GFN1-xTB (tight binding) gives Ti3CN2 (C2/m, no. 12) ((001)-plane biaxial strain: -3%, cell clamped out of plane) an energy relative to the unstrained cell of 31.17 meV/atom and a mean in-plane stress, positive in tension of -19.73 GPa.

LDA predicts that ordered Ga0.5Al0.5Bi (P-4m2, no. 115) ([001] axis strained uniaxially by +2%) has an energy relative to the unstrained cell of 1.813 meV/atom and a uniaxial stress, positive in tension of 0.986 GPa.

PBEsol gives MgCdZn2O4 (R3m, no. 160) ((11-20)-plane biaxial strain: +2.25%, cell clamped out of plane) an energy relative to the unstrained cell of 10.14 meV/atom and a mean in-plane stress, positive in tension of 6.048 GPa.

PBEsol predicts that TiWO5 (Pmn21, no. 31) (sheared by +3.6% between the [100] and [001] axes) has an energy relative to the unstrained cell of 0.959 meV/atom and a shear stress of 0.662 GPa.

LDA predicts that GeSc2Se2Te2 (I-4m2, no. 119) (biaxially strained by -2.4% in the (001) plane) has an energy relative to the unstrained cell of 16.06 meV/atom and a mean in-plane stress, positive in tension of -4.654 GPa.

SevenNet-0 (machine-learned potential) gives YbMg2Bi2 (P-3m1, no. 164) (biaxially strained by +1.2% in the (0001) plane) an energy relative to the unstrained cell of 0.974 meV/atom and a mean in-plane stress, positive in tension of 0.415 GPa.

PET-OMat-S (machine-learned potential) gives ordered GaP0.625As0.375 (Pm, no. 6) (biaxially strained by +1% in the (100) plane) an energy relative to the unstrained cell of 2.084 meV/atom and a mean in-plane stress, positive in tension of 1.485 GPa.

PET-OMAD-S (machine-learned potential) predicts that BaPdZnAs2 (C2/m, no. 12) (biaxially strained by +1.6% in the (001) plane) has an energy relative to the unstrained cell of 3.628 meV/atom and a mean in-plane stress, positive in tension of 1.653 GPa.

PBE predicts that In4TeSe2S (Fmm2) (-3% biaxial strain in the (001) plane, other dimensions held) has an energy relative to the unstrained cell of 11.26 meV/atom and a mean in-plane stress, positive in tension of -2.164 GPa.

PET-OMat-S (machine-learned potential) gives orthorhombic BaCl2 (biaxially strained by +1.5% in the (100) plane) an energy relative to the unstrained cell of 1.720 meV/atom and a mean in-plane stress, positive in tension of 0.585 GPa.

PBE gives BaYCu2O5 (P4/mmm, no. 123) (biaxially strained by -0.75% in the (001) plane) (remark: doubtful) an energy relative to the unstrained cell of 1.598 meV/atom.

PBE predicts that Ba2CaMoO6 (Fm-3m, no. 225) ((001)-plane biaxial strain: +3%, cell clamped out of plane) has an energy relative to the unstrained cell of 19.82 meV/atom and a mean in-plane stress, positive in tension of 6.760 GPa.

LDA predicts that BiSbSTe2 (R3m, no. 160) ((0001)-plane biaxial strain: +2%, cell clamped out of plane) has an energy relative to the unstrained cell of 8.933 meV/atom and a mean in-plane stress, positive in tension of 2.367 GPa.

PBE+D3(BJ) gives GaBNAs (P-6m2, no. 187) ([11-20] axis strained uniaxially by -1%) an energy relative to the unstrained cell of 1.698 meV/atom and a uniaxial stress, positive in tension of -3.372 GPa.

PET-OMat-S (machine-learned potential) predicts that IrPt7 (Cmmm, no. 65) ((001)-plane biaxial strain: -1.5%, cell clamped out of plane) has an energy relative to the unstrained cell of 11.38 meV/atom and a mean in-plane stress, positive in tension of -7.933 GPa.

PET-OMat-S (machine-learned potential) predicts that LiPbTiH6 (F-43m, no. 216) (biaxially strained by -1% in the (001) plane) has an energy relative to the unstrained cell of 0.543 meV/atom and a mean in-plane stress, positive in tension of -0.756 GPa.